Simulation summary

N₄Zr₅ [P-3m1] by r2SCAN+D4 => E_form -1.80 eV per atom
Al₂NiRu [Fm-3m], (3 3 1) slab, no spin by r²SCAN => γ_surf 2.28 J m⁻²
Zn(OH)₂·H₂O [P31c] by r²SCAN => average volume per atom 11.0 Å³/atom
BaO₃Pd₂ [Cmmm] by HSE => calculated bandgap energy 1.14 eV
BSe [R3m] by HSE06+D3 => net magnetization 0.00 μB/atom
O₂₂SiTi₁₀ [C2] by r2SCANh => optical dielectric constant 5.22, frequency of the softest optical mode at the Brillouin-zone center 67 cm⁻¹, highest zone-centre phonon wavenumber with the longitudinal-optical (LO) correction 1040 cm⁻¹
In₃Te₄ [R-3m] by optB86b-vdW => calculated bandgap energy 0.00 eV
BiO₆SbW [Pca2₁] by r2SCAN+rVV10 => net magnetization 0.00 μB/atom
O₂Zr₃ [R-3c] by isotropic Eliashberg theory in r2SCAN => superconducting transition temperature from isotropic Eliashberg theory 0.0 K
CaMgO₆Sn₂ [R3] by r²SCAN => net magnetization 0.00 μB/atom
Al₂MgS₄ [I-43d] by r²SCAN => E_form -1.26 eV per atom
Ag₃Cr₇O₁₂ [P6₃/mcm] by r2SCAN+U (remark: the magnetic order is undecided) => net magnetization 0.00 μB/atom
CdCu₂S₂SiTe₂ [C2] by AMSET without the carriers' screening of phonons (r2SCAN's bands fitted to HSE06's, with spin-orbit coupling) => electron mobility at n = 10¹⁹ cm⁻³ and 600 K (AMSET) 119 cm²/Vs
Be₅F₁₀P₄ [P-4m2] by r2SCAN+rVV10 => average volume per atom 14.5 Å³/atom
NaMoO2 [P-1], (02-1) surface by r²SCAN => γ_surf 1.35 J m⁻²
In₂NNb₂ [P6₃/mmc], spin-orbit: if heavy by r2SCAN with the coupling to phonons => Sommerfeld coefficient γ (r2SCAN, SOC-corrected where applicable) 12.50 mJ/(mol K²)
Cu3TaTe4 [Fmm2] by phonons at Γ and the response to a field (r2SCAN) => zero-frequency dielectric constant ε(0) given to AMSET 10.1, polar phonon effective energy ħω_eff 18 meV
GeTe₂Zn [I-42d], (1 0 2) slab by r²SCAN => IP 4.77 eV
Pb₄SSeTe₂ [R-3m], temperature: 300 by Boltzmann equation in r2SCAN+rVV10 => ⟨Γ/ω⟩ (phonon BTE, r2SCAN, 300 K) 8.59 %
Cu₂GeSTe₃Zn [Cm] by r2SCAN+rVV10 => B0 63 GPa
CsAlS2 [C2/c] by DD-r2SCANH with spin-orbit coupling => minimum direct energy gap less the fundamental gap with the dielectric-dependent hybrid DD-r²SCANH 0.00 eV
Fr₂O₃Zr [Cmce] by GGA-PBEsol => shear elastic modulus 11 GPa, elastic modulus 29 GPa
Mo₆S₈Ti [P1] by r²SCAN => B0 97 GPa
Ba6SrCa2Al6O18 [R-3m] by r²SCAN => average volume per atom 16.0 Å³/atom